Computed values

At the HSE06 level, a (010)-oriented surface of Mg₂Ta₂O₇ (No. 2) (10.3 Å film) shows an E_surf of 0.91 J/m2.
According to LDA, a (100)-oriented surface of SrHfPt (No. 129) (9.3 Å film) (remark: doubtful: it includes the strain energy of another functional's geometry) has an E_surf of 1.45 J/m2.
At the rev-vdW-DF2 level, a (110)-oriented surface of RuPd₅GeSi₂ (No. 38) (6.9 Å film) (remark: doubtful: it includes the strain energy of another functional's geometry) shows an E_surf of 1.77 J/m2.
At the r2SCAN level, a (001) film of Cr2Rh5 (about 10 Å thick ({11-23} on the underlying hexagonal axes), with Au for the outermost Rh) (remark: doubtful) shows a density of states within about 0.2 eV of the Fermi energy of 1.040 states/eV per atom, a spin polarisation in the vicinity of the Fermi level of 38.94 % and a largest atomic spin magnetic moment of 3.636 μ_B.
According to PET-OMat-S (machine-learned potential), a neutral Ba-site vacancy (V_{Ba}) in BaMgZn₂Ga₂ (No. 164) (24-atom cell, from the pure elements) has a defect formation energy of 2.28 eV.
At the r2SCAN level, a neutral S vacancy (site 1 of 3) in Ag3TeS3 (P21/m) (28-atom cell, from the pure elements) shows a defect formation energy of 0.72 eV.
According to LDA, a Hg-on-Au substitution (Hg_{Au}) in LiAuP₂ (No. 12) (1 in 12) (remark: doubtful: it includes the strain energy of another functional's geometry) has a ΔE_sub of 0.29 eV.
At the r2SCAN+SOC level, a (001)-oriented surface of Ba₂SnBi₂ (No. 71) (10.2 Å film) shows an E_surf of 0.71 J/m2.
According to LDA, a (101̄0)-oriented surface of Ba₂Pd₆SiAs (No. 166) (7.7 Å film) (remark: doubtful: it includes the strain energy of another functional's geometry) has an E_surf of 1.26 J/m2.
At the BEEF-vdW level, a Ge-on-Cr substitution (Ge_{Cr}) in trichromium silicide (No. 223) (1 in 24) (remark: doubtful: it includes the strain energy of another functional's geometry) shows a ΔE_sub of 2.09 eV.
At the r2SCAN level, a neutral Pd-site vacancy (V_{Pd}) in RhPdCu₆ (No. 123) (32-atom cell, from the pure elements) shows a defect formation energy of 1.79 eV.
At the r2SCAN-L level, ZrCuGa (No. 216) shows a density of states within about 0.4 eV of the Fermi energy of 0.222 states/eV per atom.
According to HSE06, a Si-on-C substitution (Si_{C}) in Cr₂₃C₆ (No. 225) (1 in 6) (remark: doubtful: it includes the strain energy of another functional's geometry) has a ΔE_sub of 1.86 eV.
According to SevenNet-l3i5+D3(BJ) (machine-learned potential), a neutral Zn vacancy (site 2 of 2) in MgSn3Zn2O6 (Cm) (24-atom cell, from the pure elements) has a defect formation energy of 2.53 eV.
According to HSE06, the (100) surface of Ag2CuPS4 (I-4) (8.3 Å film) has a computed electronic band gap of 2.51 eV.
According to BEEF-vdW, C substituting for N (next to 1 Hf, 4 Ti and 1 Zr) in HfZrTi3N5 (I4mm) (20% C) has a density of states within about 0.4 eV of the Fermi energy of 0.381 states/eV per atom.
According to DD-RSH-CAM, SbGaO₃ (No. 8) has a computed electronic band gap of 4.63 eV.
At the PBEsol level, a neutral S interstitial in W3MoS2Se6 (P-6m2) (36-atom cell, from the pure elements) (remark: doubtful: it includes the strain energy of another functional's geometry) shows a defect formation energy of 1.20 eV.
At the PBEsol level, Cu3Al2GaTe6 (P31m) shows an isotropic aggregate V_P of 3.779 km s⁻¹, an isotropic aggregate V_S of 1.839 km s⁻¹ and a Θ_D (elastic) of 205.1 K.
According to PET-MAD-S 1.6 (machine-learned potential), a neutral Sr-site vacancy (V_{Sr}) (14-fold site) in Ba₄Sr₅Ir (No. 139) (30-atom cell, from the pure elements) has a defect formation energy of 1.22 eV.
According to r2SCAN+D3(BJ), a two-dimensional structure of W₂ReS₆ (No. 8) (2 layers) has a work function Φ of 4.03 eV.
According to HSE06, a neutral Ti antisite on the Ru site (Ti_{Ru}) (site 2 of 3) in Ti₃Ta₂NbRu₆ (No. 107) (24-atom cell) has a density of states within about 0.4 eV of the Fermi energy of 0.346 states/eV per atom.
At the PBEsol level, a Nb-on-Ti substitution (Nb_{Ti}) in Ti₂CrCo (No. 225) (1 in 16) shows a ΔE_sub of 0.23 eV.
At the HSE06 level, a (100)-cut slab of Co₂Pd₂Ni₅ (about 10 Å thick (on the ordered crystal's own axes), with Fe for the outermost Co) shows a net spin moment of 1.19 μB/atom.